- zinc(II) oxide (space group #186), Zn vacancy at the perfect screw dislocation in the basal plane, Burgers vector 1/3⟨11-20⟩, line along ⟨11-20⟩, core structure: shuffle set, in the middle of a six-membered ring, one defect per 12.9 Å of line: r2SCAN (remark: this method missed its lab check in Si) defect–dislocation binding energy at E<sub>F</sub> = E<sub>V</sub> + 0.01 eV, positive for attraction 0.90 eV, defect–dislocation binding energy at E<sub>F</sub> = E<sub>V</sub> + 1.19 eV, positive for attraction 0.94 eV
- a single Cr adatom at a B step (with a triangular microfacet) of Rh(111): transition-state theory on r2SCAN+rVV10 with PBEsol's prefactor (remark: this method missed its lab check on barriers; the slab's magnetism may be an artefact) step-edge diffusion hop rate per path along the lower side of the step at 25 °C 7.5e+06 s⁻¹, step-edge diffusion hop rate per path along the lower side of the step at 100 °C 8.7e+07 s⁻¹, step-edge diffusion hop rate per path along the lower side of the step at 250 °C 1.4e+09 s⁻¹, step-edge diffusion hop rate per path along the lower side of the step at 400 °C 6.7e+09 s⁻¹
- zinc-blende cadmium telluride (space group #216), point defect Os<sub>Cd</sub>, total spin moment of 0 μB in the +2 charge state and 1 μB in the +1 charge state: HSE06 trap level E<sub>t</sub> − E<sub>v</sub> (2+/+) 0.45 eV, trap depth E<sub>c</sub> − E<sub>t</sub> (2+/+) 1.06 eV
- La-substituted m-phase ZrO<sub>2</sub> (P21/c) with a La cation fraction of 6.25% and a compensating O-vacancy fraction of 1.56%, epitaxial constraint: polar phase (001), biaxial strain +1%, orientation of lowest energy for this phase, 1 SQS, Zr<sub>30</sub>La<sub>2</sub>O<sub>63</sub>: HSE06 on r2SCAN+rVV10 geometries (remark: not checked against measurements) energy referenced to the polar Pca21 film -30.1 meV per formula unit
- rearranged form of amorphous Al2O3 with F, recoil ejection of O from the surface, kick along the outward normal to the O atom, which has 2 O-Al bonds to the surface and lies 2.28 Å below the highest atom, 1.11 nm² cell at 0 K, one trajectory after a recoil of 10.96 eV: r2SCAN molecular dynamics (remark: a learned potential made the glass) instantaneous restoring force experienced by O at time 4.78 fs 4.95 eV/Å, instantaneous restoring force experienced by O at time 10.21 fs 6.56 eV/Å, instantaneous restoring force experienced by O at time 15.92 fs 5.93 eV/Å, instantaneous restoring force experienced by O at time 25.48 fs 1.92 eV/Å, instantaneous restoring force experienced by O at time 38.09 fs 1.42 eV/Å, instantaneous restoring force experienced by O at time 57.62 fs 0.63 eV/Å
- AlN(0001):H, reaction GaCl(g) + H* → GaHCl* (insertion in a surface bond) at a surface Al atom, 0.75 ML H coverage, 1.00 nm² surface cell: ωB97M-V//r2SCAN+rVV10 (remark: not checked against measurements; a lower path may exist; other bonds change too) activation energy from the start of the reaction path 2.84 eV, transition state energy with respect to the isolated reactants 0.30 eV, backward reaction barrier 2.57 eV
- extra hydrogen atom in an interstitial position near the boundary between HfO<sub>2</sub> (amorphous) and MoS<sub>2</sub> (monolayer), ML MoS<sub>2</sub>, d = 0.4 Å from interface 2, coordinated by 1 O for q = +1 and by 1 Hf for q = -1: HSE06+D3(BJ) (remark: one site in one model) total spin magnetization in charge state 0 1 μ_B, nearest-neighbor distance of the H atom, to S, charge state 0 1.374 Å, atomic charge of H in the intrinsic atomic orbital basis, charge state 0 0.09 e, largest atomic Hirshfeld spin population, on Mo, charge state 0 0.66 μ_B
- otherwise clean InSb(110), reaction Cl* + H* → HCl(g) (recombinative desorption) at two bonded surface atoms (In-Cl and Sb-H), 1.80 nm² cell: HSE06-D3(BJ)//r2SCAN+rVV10 (remark: r2SCAN+rVV10 missed its lab check on barriers) activation energy barrier (E<sub>a</sub>) 1.22 eV, reverse barrier height with respect to the products in their adsorbed state 0.69 eV
- a-In-Ga-O (cation ratio In:Ga = 1:1), quenched sample no. 6, free of defects: HSE06 ΔSCF on r2SCAN geometries (remark: such values missed their lab check; a learned potential made the glass) Δ(ΔBE) vs. crystalline In<sub>2</sub>O<sub>3</sub> (mean O 1s BE minus mean In 3d BE) 0.07 eV, average O 1s − Ga 2p core-level binding energy difference minus that of crystalline β-Ga<sub>2</sub>O<sub>3</sub> -0.20 eV
- conversion of adsorbed CH<sub>3</sub>CH<sub>2</sub>I to adsorbed CH<sub>3</sub>CHI plus adsorbed hydrogen on Ir(111) covered beforehand by 1.9 hfac per nm², 1.61 nm² cell, hfac: hexafluoroacetylacetonate: harmonic transition-state theory on r2SCAN+rVV10//rev-vdW-DF2 (remark: the same calculation in rev-vdW-DF2 missed its lab check on clean surfaces' barriers; any barrier to entering the layer is left out) log10 of the reactive sticking coefficient at 300 °C, neglecting site blocking by the layer 0.0
- a-In-Zn-O (cation ratio In:Zn = 1:5), H atom (neighbours Zn at 1.71 Å (which has 3 O), Zn at 1.73 Å (4 O); nearest O at 2.61 and 2.62 Å) at an O vacancy with one H 2.1 Å away (charge 0; as H on metal; the missing O was bonded to 4 Zn; the metals nearest to the vacant site are Zn at 1.9 Å, Zn at 2.0 Å, Zn at 2.1 Å, Zn at 2.4 Å and Zn at 2.7 Å): LAK on r2SCAN geometries (remark: not checked against measurements; a learned potential made the glass; it may ionize in a larger cell; this form is never the stable one in HSE06) isotropic hyperfine constant A<sub>iso</sub> of ¹H 45.4 MHz, ¹H hyperfine interaction along the principal axis of weakest coupling 43.7 MHz, principal value of A(¹H) with the second-largest magnitude 43.9 MHz, ¹H HFCC (largest-magnitude principal component) 48.5 MHz
- reaction Ti(N(CH3)2)4(g) + 3 AlH3(N(CH3)3)(g) → Al3Ti(s) + 3 N(CH3)3(g) + 4 CH3NCH2(g) + 13/2 H2(g): optB88-vdW//rev-vdW-DF2 (remark: this method missed its lab check, putting depositions too far uphill) reaction energy (electronic) 5.80 eV, ΔG<sub>rxn</sub> (200 °C, each gas at 1 bar) -0.89 eV, ΔG<sub>rxn</sub> (300 °C, each gas at 1 bar) -2.11 eV, ΔG<sub>rxn</sub> (400 °C, each gas at 1 bar) -3.33 eV
- Cu<sub>2</sub>Al<sub>3</sub> (space group #164), N at a vacancy of Cu near Cu on Al's site, replacing one 1a Al atom: r2SCAN (remark: may depend on the cell's size) relaxation volume in a 180-site supercell -4.1 Å^3, shortest defect–Al distance 1.82 Å, Bader charge on the N point-defect atom -2.56 e
- single Zr atom adsorbed on Os(0001): PBEsol (remark: the same calculation in r2SCAN+rVV10 missed its lab check on metal adatoms) E<sub>b</sub> of the adatom relative to the free atom (negative = bound) -7.977 eV
- hydroxylated monoclinic HfO2(-111), with 2.3 terminal OH and 2.3 bridging OH per nm², surface O atom (bonded to 3 Hf, and to V of the adsorbate; 1.3 Å below the adsorbate-free surface's top heavy atom) beside the adsorbed product of the step O-H* + VOCl3 → O-VOCl2* + HCl, coverage 0.76 per nm²: r2SCAN on r2SCAN+rVV10 geometries (remark: the product may have lower forms) Bader charge on O in the ground state -1.28 e, final-state Bader charge of O, including the core-hole charge -0.82 e
- α-GeSe (space group Pnma), Er on Ge's site, with the pure elements as reservoirs: HSE06 (remark: the guest's 4f shell is frozen; not checked against measurements) defect formation enthalpy with the Fermi energy at midgap -3.52 eV, preferred defect charge q with the electron chemical potential at mid-gap 1 e, formation energy at the VBM for charge state +1 -4.21 eV